DFT-HSE06 predicts that O on N's site near the interface of Al2O3 on GaN(0001) (0.9 Å into the GaN from interface 1, the Ga face, (0001), of GaN against Al2O3) (remark: one site in one model; one charge is only metastable; this method missed its lab check) has an ε(+1/0) − E_VBM, GaN of 3.69 eV and an ε(+1/-1) − E_VBM, GaN of 3.24 eV.
LC-ωPBE-D3(BJ)/SMD//B3LYP-D4 gives the cleavage of the Ge–O bond by aqueous HF2⁻ in the Ge(SiH3)3-OH cluster model of SiGe (3 added explicit waters, c(etchant) = 1 mol/L, along the associative path) (remark: this method missed its lab check) a maximum Gibbs energy rise from the reactants or any minimum to a later transition state at 25 °C of 47.2 kJ/mol and a log10(k_Eyring/s⁻¹) per bond at 25 °C with 1 mol/L etchant of 4.5.
rev-vdW-DF2 gives free-standing phosphorene monolayer with Al at one P site (remark: not checked against measurements) a formation energy when neutral (from fcc Al and black P) of 0.16 eV and a neutral-defect formation energy (μ_P from the host monolayer, other species from elemental references) of 0.26 eV.
r2SCAN+rVV10 on rescaled r2SCAN geometries gives S at a vacancy trap on the N sublattice of molybdenum mononitride (Pnma, orthorhombic) (remark: not checked against measurements; the small cell strains the interstitial, raising its energy) a common logarithm of the vacancy content per matrix atom that puts half of the S in S–vacancy complexes at 100 °C of -60.0, a common logarithm of the vacancy content per matrix atom that puts half of the S in S–vacancy complexes at 400 °C of -33.1 and a common logarithm of the vacancy content per matrix atom that puts half of the S in S–vacancy complexes at 800 °C of -20.6.
HSE06 ΔSCF on r2SCAN+rVV10 geometries predicts that an O atom (in NO; bonded to N, and to Si of the surface) of reacted NO (turned into CH3NO (with CH3 from the slab, on Si)) on amorphous SiO2 with 4.1 Si-CH3 per nm² (coverage 0.69 per nm²) (remark: its lab check passed, but had no case like this; one small patch, and a learned potential made the glass; other products may be lower) has an O 1s BE (vs. E_vac of the adsorbate-free surface, one-point calibration to experiment) of 538.29 eV and a ΔEB(O 1s) relative to the substrate line of 1.01 eV.
harmonic transition-state theory on rev-vdW-DF2 gives the surface reaction O2(ads) → 2 O(ads) on O-precovered tetragonal WSi2(112) (Si termination, 12.9 O/nm²) (lateral cell area: 1.24 nm²) (remark: this method missed its lab check on clean surfaces' barriers; the surface itself rearranges; the layer rearranges into a higher form than its reference, and a lower one may exist; may include a further rebuilding of the surface; any barrier to entering the layer is left out) a log10 of the reactive sticking probability at 300 °C, assuming no blocking by the layer of 0.0.
LAK on r2SCAN+rVV10 geometries predicts that 2H-MoTe2 (P63/mmc) with As on 1.56% of the Te sites (4.1×10²⁰ cm⁻³) (bulk layered crystal, periodic array of neutral dopants, at the undoped r2SCAN+rVV10 lattice, no spin-orbit coupling) (remark: not checked against measurements) has a separation of the K conduction valley above the conduction band edge in the pristine host of 0.171 eV, a change in the K-point conduction valley energy measured from the band edge due to doping of -0.016 eV, a K valley depth below the valence band maximum (undoped host) of 0.025 eV and a change on doping in the depth of the valence valley at K below the valence band edge of 0.062 eV.
DFT-HSE06 predicts that the V_N–Mn_Ga pair in wurtzite gallium nitride (P63mc, hexagonal) (charge +1, spin 2, about Cs symmetry, nucleus: Mn with 3 N at 1.92 to 1.93 Å, part of the defect and with the most spin) (remark: transition-metal guests' couplings missed their lab check; the orbital term is left out, and may be large) has a smallest-magnitude principal value of the ⁵⁵Mn hyperfine tensor of 3.82 MHz, a manganese-55 hyperfine tensor eigenvalue with the second-largest absolute value of -34.8 MHz, a ⁵⁵Mn principal hyperfine coupling constant (largest in magnitude) of -69.1 MHz and a contact hyperfine coupling of manganese-55 arising from core spin polarization of -237 MHz.
r2SCAN-D4//ωB97X-D3(BJ) gives the gas-phase ligand exchange Ir(acac)(cod) + BCl3 → Ir(cod)Cl + BCl2OC(CH3)(CHC(CH3)(O)) (acac: acetylacetonate, cod: 1,5-cyclooctadiene) (remark: not checked against measurements) an enthalpy of reaction at 298 K of -23.5 kJ/mol.
DFT-r2SCAN gives an In atom (bonded to 5 O; to 6 O without the defect; 2.67 Å from the defect) at an O vacancy (charge +2; the missing O was bonded to 2 In and 2 Zn; nearest metals Zn at 2.3 Å, Zn at 2.3 Å, In at 2.7 Å, In at 3.0 Å and Zn at 3.0 Å) in amorphous In-Zn oxide (In:Zn = 1:2) (remark: not checked against measurements; a learned potential made the glass; without the cell's charged background, about 0.2 eV higher per unit of positive charge; with the core hole its sign may differ) a ΔEB(In 1s, initial state) with respect to the pristine-film In average of 0.06 eV and an In 1s binding energy shift in the initial-state approximation, relative to the same atom without the defect of 0.41 eV.
DFT (LDA) gives wurtzite GaN with Mg on 12.5% of the cation sites and W on 4.17% of the cation sites (stress-free, one quasi-random Ga40Mg6W2N48 cell) (remark: not checked against measurements) a c-axis longitudinal speed of sound under open-circuit conditions of 7.46 km/s.
r2SCAN with HSE06 band edges predicts that Ag_Al in ScAl7N8 (scandium aluminum nitride) (Cm, monoclinic) (ordered alloy, substitution at a 2a site surrounded by 4 nitrogen atoms on average 1.91 Å away, grown to best favour this substitution, with silver and aluminum chemical potentials of 0 and -2.23 eV referenced to the pure elements) (remark: the host itself is unstable; the chemical potentials are unsure; an unsure finite-size correction; not checked against measurements) has a formation energy E_f of the defect with charge +4 for a Fermi level at the top of the valence band of 4.27 eV.
rev-vdW-DF2 predicts that the reaction AlCpI* → AlI* + (Cp)* on Al/Cu-terminated θ-CuAl2(101) (remark: this method puts whole depositions too far uphill) has a surface reaction energy ΔE, each adsorbate in its own cell of -0.01 eV.
DFT-PBEsol predicts that a random distribution of Zr on the Al sublattice of nickel monoaluminide (Pm-3m, cubic) (c = 11.8/100 per lattice site, or 24% relative to Al sites only) has a r.m.s. atomic displacement √⟨u²⟩ relative to the lattice sites of 0.21 angstrom and an ε₁,max over all cells, relative to the perfect crystal at equal volume, ±2 points of 1.7 %.
RPBE//rev-vdW-DF2 predicts that CH3CH(CH3)OH* on F-precovered Ru(0001), 11.8 F nm⁻² (lateral cell area: 1.02 nm²) (remark: the same calculation in rev-vdW-DF2 missed its lab check on clean surfaces) has an energy of adsorption (negative = exothermic) of -0.43 eV and a change in E_ads with respect to the pristine surface (positive = less strongly bound) of -0.41 eV.
optB88-vdW//rev-vdW-DF2 gives the dissociation of adsorbed Ir(CH2CHCHCH2) into adsorbed Ir(CH2CHCHCH) and H on Ir(100) (remark: the same calculation in rev-vdW-DF2 missed its lab check) an energy barrier for the surface reaction from the adsorbed initial state of 0.54 eV.
transition-state theory on RPBE with PBEsol's prefactor gives a single palladium adatom at the B-type step edge, with its triangular microfacet, on titanium (0001) (remark: the same calculation in r2SCAN+rVV10 missed its lab check on barriers; the prefactor is assumed, and may be tenfold off) a rate constant k(25 °C) per path for descent of the step by the exchange mechanism of 50000 s⁻¹, a rate constant k(100 °C) per path for descent of the step by the exchange mechanism of 1.7e+06 s⁻¹, a rate constant k(250 °C) per path for descent of the step by the exchange mechanism of 9.7e+07 s⁻¹ and a rate constant k(400 °C) per path for descent of the step by the exchange mechanism of 9.1e+08 s⁻¹.
DFT-r2SCAN predicts that Ca_i in cuprite cuprous oxide (in the lowest-energy configuration along its migration path) (remark: a rival form or path lies close; not checked against measurements) has a lowest principal value of the elastic dipole tensor for q = +2, EF = E_VBM (positive = expansive) of 5.9 eV, a middle principal elastic dipole moment at charge +2, Fermi level at VBM (sign convention: positive expands the crystal) of 7.1 eV and a most positive principal value of the elastic dipole tensor for charge state +2, Fermi level pinned at the VBM (positive for an expansive defect) of 8.6 eV.
DFT-r2SCAN gives W at the Σ9 (221)[1-10] symmetric tilt grain boundary in bcc Mo (1.12 solute atoms per nm²) (remark: this method missed its lab check; the solute's site lies off the boundary plane) a ΔE_seg of the lowest-energy segregation site vs. the most stable bulk Mo site (negative = favourable) of 0.00 eV.
r2SCAN + T-matrix and Boltzmann transport gives Zn_Si in 4H-silicon carbide (4H structure, h site of the Si sublattice, defect charge -1, 1 unpaired e⁻, scattering by free carriers omitted, mean over directions) (remark: this method missed its lab check on dopants that give free carriers; the defect's scattering is probably a little low; leaves out scattering by the defect's spin or reorientation; rough, as its electronic state depends on the k-points) a defect density threshold for 10% suppression of κph at T = 300 K of 2.5e+18 per cm³ and a defect density threshold for 50% suppression of κph at T = 300 K of 5.9e+19 per cm³.
r2SCAN + T-matrix and Boltzmann transport gives a vanadium-for-Zn substitution in B4 zinc oxide (q = +1, S = 2/2, n_def = 1×10²⁰ cm⁻³, without phonon–carrier scattering, orientational average) (remark: this method missed its lab check on dopants that give free carriers; the defect's scattering is probably a little low; leaves out scattering by the defect's spin or reorientation) a lattice thermal conductivity κL at 300 K including only the force-constant perturbation of the defect of 44.0 W/(m K).
transition-state theory with Eckart tunneling on r2SCAN-D4//ωB97X-D3(BJ) gives the gas-phase protolysis Pt(CH3)3Cp + HCl → Pt(CH3)2CpCl + CH4 (remark: the same calculation in ωB97M-V missed its lab check on rates) a log10 k_HPL at 300 °C (k in cm³/molecule/s) of -24.1.
ωB97M-V/SMD//B3LYP-D4 predicts that the aqueous cleavage of the Ge-Ge bond of Ge(GeH3)(OH)2-GeH3 (a cluster model of germanium) by HF2⁻ (6 further explicit waters, etchant at 1 mol/L, associative path) (remark: this method missed its lab check) has a ΔGRC relative to isolated reactants (T = 25 °C) of 19.4 kJ/mol, a ΔG(separated reactants → TS1) for Ge-F formation with 2 H transfers at 25 °C of 63.8 kJ/mol, a ΔG for forming the first intermediate, an adduct, from the separate reactants at 25 °C of 36.2 kJ/mol, a Gibbs free energy of TS2 (Ge–Ge bond cleavage) relative to the separated reactants at 25 °C of 123.1 kJ/mol, a relative free energy of the bond-cleaved second intermediate bearing a new group on its center (25 °C, sum of isolated reactants set to zero) of 115.1 kJ/mol and a product-complex free energy at 25 °C, referenced to the free reactants of 7.0 kJ/mol.
ωB97X-D3(BJ) predicts that gaseous Nb(iPr)Cl4⁻ (doublet, anion of: tetrachloro(isopropyl)niobium) has a zero point energy (ZPE) of 2.658 eV.
HSE06 on r2SCAN geometries gives an Mg atom dissolved interstitially in amorphous SiOCN with 11% H content (for q = 0, averaged over cells with only the lowest-energy site of each counted) (remark: not checked against measurements; the glass is a bond-switching model; the glass settled further in some cells) a solution energy with a gas-phase Mg atom as reference of -1.53 eV.
HSE06 on r2SCAN geometries gives an O atom (bonded to 3 Ga; 2.06 Å from the defect) at interstitial H (charge +1; as a hydroxyl; nearest metals Ga at 2.4 Å, Ga at 2.4 Å, Ga at 2.8 Å, Ga at 3.0 Å and Ga at 3.3 Å) in amorphous form of Ga2O3 (remark: such values missed their lab check; a learned potential made the glass) a C_Q(¹⁷O) of 5.64 MHz.
DFT-r2SCAN gives a single layer of NbOI2-structured NbOFCl with Cl and F alternating on the bridging sites and the metal atoms paired across Cl (in a form with the cell's two metals shifted opposite ways, on its own relaxed lattice) (remark: not checked against measurements) an energy relative to the polar phase of -20.44 meV per 8-atom cell.
r2SCAN on r2SCAN+rVV10 geometries predicts that an O atom (in C5MoO5; bonded to C and Mo) of reacted Mo(CO)6 (split into C5MoO5 (on Pt) and CO (on Pt)) on Pt(111) (clean surface) (θ = 0.94 nm⁻²) (remark: other products may be lower) has a Bader atomic charge q(O) in the electronic ground state of -1.15 e, a q_Bader(O) with the core hole (hole charge included) of -0.74 e and a Bader electron gain ΔN of the adsorbate in response to core ionization (overestimates the transferred charge) of 0.96.
PBEsol ΔSCF on r2SCAN+rVV10 geometries gives an F atom (in F4Mo; bonded to Mo; F-Mo 1.80 Å) of reacted MoF6 (split into F4Mo (on Hf and O) and 2 × F (on Hf)) on bare (001) surface of monoclinic HfO2 (θ = 0.95 nm⁻²) (remark: its lab check passed, but had no case like this; the surface is metastable, as it has a lower form; other products may be lower; less sure, as electrons probably drifted into a level that the hole pulls down) a F 1s BE (vs. E_vac of the adsorbate-free surface, one-point calibration to experiment) of 691.71 eV.
DFT-PBEsol gives the band of the Si-N stretch of NH2 bonded to Si (mixed with the motion of the slab's own bonds; 5 modes per cell) at the reacting site before the step N-H* + Hf(NMe2)4 → N-Hf(NMe2)3* + HNMe2 on β-Si3N4(0001) surface terminated with 6.0 NH2 and 6.0 NH per nm² (A_cell = 1.5 nm²) (remark: not checked against measurements; rough, from few k-points) an infrared intensity per cell, sum of the two in-plane polarizations of 430 km/mol.
r2SCAN+rVV10 gives P21/c-phase Hf0.5Zr0.5O2 with 6.25% of the cation sites taken by Sc and 3.12% of the anion sites taken by H (fully relaxed Hf15Zr15Sc2O62H2 supercell, one special quasi-random structure) a Sc effective coordination number of 6.8, an average length of bonds to Sc of 2.146 angstrom, a Hf effective coordination number of 6.8, an average length of bonds to Hf of 2.125 angstrom, a Zr effective coordination number of 6.7 and an average length of bonds to Zr of 2.136 angstrom.
optB86b-vdW on r2SCAN geometries gives Al_B in hafnium diboride (P6/mmm, hexagonal) (remark: not checked against measurements; may not be converged with the cell's size) a heat of solution of aluminum (references: bulk Al and bulk B) of 3.80 eV.